With DD-PBE0 on HSE06 geometries, we obtain for K<sub>Ga</sub> in monoclinic Ga<sub>2</sub>O<sub>3</sub> (charge -1, spin 1/2, on the Ga site with 6 O at a mean 2.00 Å, about C1 symmetry, nucleus: Ga with 4 O at 1.83 to 1.85 Å, 2.91 Å from the atom with the most spin) (remark: this charge is never the stable one) a ⁶⁹Ga quadrupolar coupling constant C<sub>Q</sub> of 13.5 MHz and a Voronoi spin population of the atom of -0.003 electrons.
With HISS, we obtain for H interstitial in amorphous In-W-Zn-O (In:W:Zn = 3:1:2) (realization no. 4 of the 155-atom cell) (remark: a learned potential made the glass; the activation energy is too high, to judge by measurements on In-Ga-Zn oxides) an effective long-range hopping barrier with the deepest site as energy zero, charge +1 of 1.63 eV.
Calculations on the Ga<sub>Zr</sub>-N<sub>O</sub> complex in monoclinic ZrO<sub>2</sub> (space group P2<sub>1</sub>/c) (charge +3, spin 1/2, on the O site with 3 Zr at a mean 2.09 Å, about C1 symmetry, nucleus: Zr with 7 O at 2.07 to 2.31 Å, 3.26 Å from the atom with the most spin) with r2SCAN on HSE06 geometries (remark: the isotropic part lacks core polarization; in a test radical the isotropic part was over 25% off the all-electron value) yield a ⁹¹Zr dipolar hyperfine term T (A∥ = a<sub>iso</sub> + 2T) of -3.40 MHz.
Calculations on an O atom (bonded to 3 In and 1 Zn; 3.92 Å from the defect) at interstitial H (charge -1; as H on metal; nearest metals Zn at 1.7 Å, In at 1.9 Å, Zn at 2.5 Å, Ga at 2.9 Å and In at 3.2 Å) in amorphous In-Ga-Zn oxide (In:Ga:Zn = 5:1:3) with LAK on r2SCAN geometries (remark: such values missed their lab check; a learned potential made the glass; usually not the lowest form at this charge) yield a NQCC C_Q for ¹⁷O of 1.81 MHz.
Calculations on a Zn atom (neighbours O at 1.86 and 1.94 Å; H at 1.65 Å; nearest metal Ga at 2.68 Å; 1.58 Å from the defect) at an O vacancy holding one H (charge 0; as H on metal; the missing O was bonded to 1 Ga and 3 Zn; nearest metals Zn at 1.6 Å, Ga at 1.9 Å, Zn at 2.3 Å, Zn at 2.3 Å and Ga at 3.2 Å) in amorphous oxide of Ga and Zn in the atomic ratio 1:5 with r²SCAN (remark: not checked against measurements; a learned potential made the glass; it may ionize in a larger cell; the isotropic part lacks core polarization; this form is never the stable one in HSE06) yield an isotropic part of the ⁶⁷Zn hyperfine interaction of -37.2 MHz, a ⁶⁷Zn hyperfine coupling A<sub>xx</sub> (smallest-magnitude principal value) of -30.5 MHz, a ⁶⁷Zn HFC tensor principal value of intermediate magnitude of -35.8 MHz and a largest-magnitude principal value of the ⁶⁷Zn hyperfine tensor of -45.5 MHz.
With r2SCAN+rVV10, we obtain for zinc blende GaN co-doped with 25% Mg and 25% Ge on the cation sites (fully relaxed, single Ga<sub>24</sub>Mg<sub>12</sub>Ge<sub>12</sub>N<sub>48</sub> SQS) a mean Bader net atomic charge on gallium of 1.64 e, a mean Bader net atomic charge on germanium of 2.04 e, a mean Bader net atomic charge on magnesium of 1.69 e and a mean Bader net atomic charge on nitrogen of -1.75 e.
With DD-PBE0 on HSE06 geometries, we obtain for Co on B's site in BN (space group F-43m) (charge 0, spin 1, about Cs symmetry, nucleus: B with 4 N at 1.53 to 1.58 Å, 2.6 Å from the atom with the most spin, mean of 2 alike) an isotropic ¹¹B hyperfine coupling constant of 1.59 MHz, a ¹¹B anisotropic hyperfine constant b (A∥ = a + 2b) of 1.30 MHz and a Voronoi spin population of the atom of 0.006 electrons.
Calculations on the conversion of adsorbed Rh(acac)(CO)<sub>2</sub> into Rh(CH<sub>3</sub>C(O)CHC(CH<sub>2</sub>)O)(CO)<sub>2</sub>* and H* on Rh(211) pre-covered with 11.2 B atoms nm⁻² (1.78 nm² cell, acac: acetylacetonate) with optB88-vdW//rev-vdW-DF2 (remark: the same calculation in rev-vdW-DF2 missed its lab check on clean surfaces' barriers; the surface itself rearranges) yield a reaction barrier measured from the adsorbed reactant of 0.66 eV.
Calculations on the band of the bend of OH bonded to Si (mixed with the rock of CH3 bonded to Si; Si-O stretch of OH bonded to Si; 2 modes per cell) at the reacting site after the step O-H* + SiMe3(NMe2) → O-SiMe3* + HNMe2 on alpha-cristobalite SiO<sub>2</sub> (101) surface carrying 4.9 × 10¹⁴ single silanols/cm² (1.6 nm² surface cell) with PBEsol (remark: not checked against measurements; the product may have lower forms) yield an I<sub>IR</sub> per cell (E ⊥ surface) of 210 km/mol.
With r2SCAN ΔSCF on r2SCAN+rVV10 geometries, we obtain for a surface Al atom (bonded to 4 O, and to Br of the adsorbate; 1.6 Å below the adsorbate-free surface's top heavy atom) beside reacted HBr (split into Br (on Al) and H (on O)) on hydroxylated α-Al<sub>2</sub>O<sub>3</sub>(0001) surface with 5.1 terminal and 5.1 bridging OH groups per nm² (adsorbed at a surface density of 0.73 × 10¹⁴ per cm²) (remark: its lab check passed, but had no case like this; its calibration, in a metal, may not carry over; other products may be lower) a BE(Al 2p3/2) relative to E<sub>vac</sub> of the surface prior to adsorption (single-line experimental calibration) of 80.34 eV.
With r2SCAN ΔSCF, we obtain for a Ga atom (neighbours O at 1.81, 1.89 and 1.91 Å; H at 1.61 Å; nearest metal In at 2.97 Å; 1.61 Å from the defect) at an O vacancy holding one H (charge -1; as H on metal; the missing O was bonded to 3 In and 1 Ga; nearest metals Ga at 1.9 Å, In at 2.4 Å, In at 2.6 Å, In at 2.7 Å and In at 3.1 Å) in amorphous oxide of In and Ga in the atomic ratio 1:1 (remark: not checked against measurements; a learned potential made the glass; it may ionize in a larger cell; metals trap two of the electrons, and in HSE06 such forms are almost never as stable as charge +1; includes a lasting rearrangement of the glass; without the cell's charged background, about 0.2 eV higher per unit of positive charge) a XPS chemical shift ΔE<sub>b</sub> of the Ga 2p level relative to its mean in the defect-free film of 0.05 eV.
Calculations on CH<sub>3</sub>CH(CH<sub>3</sub>)OH(ads) → CH<sub>3</sub>CH(CH<sub>2</sub>)OH(ads) + H(ads) on Ru(0001) with 1.3 nm⁻² of preadsorbed 1,5-cyclooctadiene (1.59 nm² cell, cod: 1,5-cyclooctadiene) with optB88-vdW//rev-vdW-DF2 (remark: the same calculation in rev-vdW-DF2 missed its lab check on clean surfaces' barriers) yield a reaction barrier measured from the adsorbed reactant of 0.85 eV.
With DD-r2SCAN, we obtain for N<sub>i</sub> in wurtzite AlN (total magnetic moment 0 μB for q = +3 and 1 μB for q = +2) (remark: the carrier changes its orbital on the way; such barriers missed their lab check, and real ones can be far lower) an E<sub>b</sub>,p (classical, CC diagram, q = +2 before capture) of 0.24 eV and a Marcus barrier height for hole trapping at the defect with charge +2 of 0.17 eV.
With r²SCAN, we obtain for a free-standing [111] NW (diameter 0.74 nm) of Mo<sub>3</sub>Al (space group Pm-3n) (24 atoms/cell, cell formula Al<sub>6</sub>Mo<sub>18</sub>, 300 K, I ∥ wire axis) (remark: not checked against measurements; magnetic here, unlike the bulk, perhaps spuriously; functionals differ widely on its moments; another spin state competes; another spin state is nearly tied, and may conduct very differently) a G<sub>ball</sub> of 2.59 G₀, an area-normalized ballistic conductance of 0.472 ×10¹⁵ S/m², a ballistic conductance per area normalized to the bulk value of 0.922, a fraction of bulk conductivity at the same constant scattering time of 0.687 and a fraction of the ballistic conductance carried by the more conductive spin channel of 50 %.
With rev-vdW-DF2, we obtain for Sc in place of one Ir atom 2.2 Å below the stepped Ir(211) surface (remark: this method missed its lab check on pure metals) an energy to replace one iridium atom with scandium using the elemental solids as reservoirs of -2.57 eV and an energy of segregation from the corresponding site 4.6 Å deep to this site (negative if favorable) of -0.59 eV.
Calculations on Cu on Ti's site in rutile TiO2 (space group P42/mnm) (net spin 2 μB at charge -1 and 1 μB at charge -2) with r²SCAN (remark: depends on the cell's size) yield a configuration coordinate displacement ΔQ for the -1/-2 transition of 1.34 amu^½ Å and a largest atom displacement on changing charge state, -1/-2 of 0.10 Å.